Computed values

Task: estimate the r2SCAN result for Ge-site As (site 1 of 2) in SrGe₂ (strontium digermanide) (space group R3̄m) (1 out of 16).
Answer: lattice parameter a 4.125 Å, c lattice constant 31.83 Å, average distance from the impurity site to the 3 nearest atoms 2.652 Å and relative variation of the volume per atom 0.205 %